Calculated properties

Task: estimate the DFT-HSE06 result for YBO3 [Cmcm].
Answer: largest principal value of the lattice thermal conductivity tensor at 300 K (HSE06) 9.23 W m-1 K-1

Q: What does DFT-HSE06 give for La2ZrO5 [Pnma]?
A: The largest principal value of the lattice thermal conductivity tensor at 300 K (HSE06) is 4.08 W m-1 K-1.

Task: estimate the DFT-HSE06 result for CaScAlSiO6 [P2_1/c].
Answer: largest principal value of the lattice thermal conductivity tensor at 300 K (HSE06) 6.41 W m-1 K-1

Q: What does DFT-HSE06 give for barium zirconium borate (BaZr(BO3)2) [R-3c]?
A: The largest principal value of the lattice thermal conductivity tensor at 300 K (HSE06) is 2.46 W m-1 K-1.